Neutral V_Se (next to 2 Bi and 1 Sb) in a sheet of BiSbSe2Te (calculated in a cell of 20 atoms) was studied in vdW-DF-cx, where its E_vac − E_CBM equals 4.66 eV.

A neutral Hf vacancy in Sr2HfTiO6 in I4/m (40-atom cell, from the pure elements) was studied in PET-OMat-S (machine-learned potential), where its defect formation energy equals 15.60 eV.

Within HSE06@PBE, HfGeTe4 in Cmc21 is found to have a calculated minimum direct band gap of 1.026 eV.

A (10-10) film of Ti (about 13 Å thick, with Co for the outermost Ti) was studied in GGA-PBEsol, where its density of electronic states g(E) within roughly 0.2 eV on either side of the Fermi level equals 1.202 states/eV per atom.

Bi2Sb2As3Br3 in Cm was studied in PBE+D3(BJ), where its calculated bandgap energy equals 0.00 eV.

Within GGA-PBE, Si_B (site 1 of 3) in Al2B3N4P in Imm2 (doped with 6.67% silicon) is found to have a unit-cell parameter a of 2.924 Å, a unit-cell edge length b of 2.937 Å, a c-axis lattice parameter of 21.08 Å, an average bond length at the dopant site (4 nearest neighbors) of 1.808 Å and a change in average atomic volume of 1.542 %.

Within GGA-PBEsol, ordered CdSe0.5Te0.5 in P4/nmm is found to have a calculated bandgap energy of 0.00 eV.

Within PET-OMAD-S (machine-learned potential), neutral V_Te (next to 3 Sb) in BiSnSbTe4 in R3m (28-atom host supercell, chemical potentials taken from the elemental phases) (remark: doubtful: it includes the strain energy of another functional's geometry) is found to have a defect formation energy of 1.51 eV.

W2S3Se in P-6m2 was studied in PBE+D3(BJ), where its unit-cell parameter a equals 3.183 Å and its c-axis lattice parameter equals 24.60 Å.

Within PET-MAD-S 1.6 (machine-learned potential), neutral Si_i in TaSiC2 in P63mc (32-atom host supercell, chemical potentials taken from the elemental phases) is found to have a defect formation energy of 4.14 eV.

Within GGA-PBE, InLiSe2 in Pna21 is found to have a formation energy of -0.88 eV/atom.

Within GGA-PBEsol, a freestanding sheet of CuSnO2 in P4mm (thickness 1 layer) (remark: doubtful: it includes the strain energy of another functional's geometry) is found to have an energy of cleavage of 0.08 J/m².

Al_B in w-BN (1/24 substitution) was studied in MACE-MPA-0 (machine-learned potential), where its substitution energy E_sub equals 2.57 eV.

Within GGA-PBEsol, CdCaS2O8(010) in Amm2 (6.9 Å thin film) is found to have a mean nearest-neighbour (NN) spacing of 1.616 Å, a slab thickness between the outermost nuclei of 5.821 Å and a min. internuclear distance of 1.459 Å.

Within GGA-PBEsol, BaGe3(10-11) in P63/mmc (7.7 Å thin film) is found to have a mean nearest-neighbour (NN) spacing of 2.790 Å, a slab thickness between the outermost nuclei of 6.444 Å and a min. internuclear distance of 2.543 Å.

ordered Mg0.5Zn0.5Se(11-20) in R3m (4.0 Å thin film) was studied in DFT-LDA, where its E_vac − E_VBM equals 6.26 eV.